DFT results

Cu2O in Pn-3m by HSE03 -> theoretical energy gap 1.84 eV; vs observed: band gap = 2.17 eV (yellow series)
CdSnSb$_{2}$ in #160, Bi dopant on a Sn site (Bi$_\text{Sn}$), sublattice concentration 1/7 by PET-OMAD-S (machine-learned potential) -> substitution energy 0.50 eV
Fe3Ge in P63/mmc, (0001) surface, 6.1 Å film by LDA -> average nearest-neighbor distance 2.437 Å, slab thickness between the outermost nuclei 4.461 Å, minimum nearest-neighbour distance 2.414 Å
Ge$_{5}$SSe$_{2}$Te$_{2}$(010) surface in #8, thickness t = 6.0 Å by HSE06 (remark: doubtful: the cell's symmetry or starting geometry may have kept it from a lower structure) -> theoretical lowest direct band-gap energy E$_{dir}$ 1.143 eV
Li$_{4}$AgCl$_{5}$ in #139 by PBEsol -> elastic-constant Debye temperature T$_{D}$ 311.8 K
YCl, Te dopant on a Cl site (Te$_\text{Cl}$) in a sheet, sublattice concentration 1/18 by PBEsol (remark: doubtful) -> work function φ 4.58 eV
willemite-II Si3N4 in I-43d, Al substituting for Si, 1 in 12 by r²SCAN -> M$_{tot}$ per cell 0.999 μB, largest local spin magnetic moment μ$_{spin}$ 0.070 μB
B27 TiSi(001) surface, thickness t = 14.9 Å by LDA -> density of electronic states g(E) within roughly 0.2 eV on either side of the Fermi level 0.700 states/eV per atom
ZrNb3C4 in R-3m by WC -> density of electronic states g(E) within roughly 0.4 eV on either side of the Fermi level 0.341 states/eV per atom
PdNiBi$_{2}$(11-20) surface in #164, thickness t = 4.2 Å by PBEsol -> work function φ 3.87 eV
L10 NiZn in P4/mmm, (110) surface, 7.7 Å film by PBE -> average nearest-neighbor distance 2.489 Å, slab thickness between the outermost nuclei 5.956 Å, minimum nearest-neighbour distance 2.448 Å
Ge2SSe in Pmc21, sheet, 2 layers by rev-vdW-DF2 (remark: doubtful) -> electron affinity χ 3.64 eV
Cr$_{2}$I$_{2}$ClBr$_{3}$, nanosheet by PBE (remark: doubtful) -> electron affinity χ 4.89 eV
Sc$_{3}$Cd(0001) surface in #194, thickness t = 7.8 Å by PET-OMat-S (machine-learned potential) -> surface energy 1.10 J m-2
PbSn$_{2}$C$_{3}$ in #156 by PBEsol -> lattice parameter a 3.606 Å, unit-cell parameter c 8.839 Å
SiGe$_{2}$N$_{4}$ in #11 by LDA (remark: doubtful: it includes the strain energy of another functional's geometry) -> enthalpy of mixing ΔH$_{mix}$ from the P63/m end members Si$_{3}$N$_{4}$ and Ge$_{3}$N$_{4}$ 6.689 meV per atom
Zn3Al2S6 in R3, Cl substituting for S (site 3 of 4), 1 in 18 by r²SCAN (remark: doubtful) -> M$_{tot}$ per cell 0.250 μB, largest local spin magnetic moment μ$_{spin}$ 0.020 μB
TiS$_{3}$ in #11 by optB88-vdW -> ΔH$_{f}$ -1.25 eV atom⁻¹
InGaSSe in #160, nanosheet, 1-layer slab by LDA -> energy of cleavage 0.17 J m-2
Cd3ZnSe4 in Cm by PET-OMAD-S+D3(BJ) (machine-learned potential) -> compression modulus 58 GPa
WN(10-10) surface in #186, thickness t = 5.0 Å by LDA -> average nearest-neighbor distance 1.894 Å, slab thickness between the outermost nuclei 3.409 Å, minimum nearest-neighbour distance 1.894 Å
ZrGa2-type TiAl$_{2}$(100) surface, thickness t = 7.8 Å by PBEsol -> surface energy 1.92 J m-2
Nb$_{2}$Sn$_{2}$S$_{5}$ClSe$_{2}$ in #8, distant dopant pair by PBE+D3(BJ) -> closest separation of the Cl atom pair 6.461 Å
HfZr$_{3}$O$_{8}$ in #121, neutral antisite Hf on the Zr sublattice (Hf$_\text{Zr}$) (site 1 of 2), 24-atom cell, chemical potentials of the pure elements by PBE (remark: doubtful: it includes the strain energy of another functional's geometry) -> formation enthalpy -0.31 eV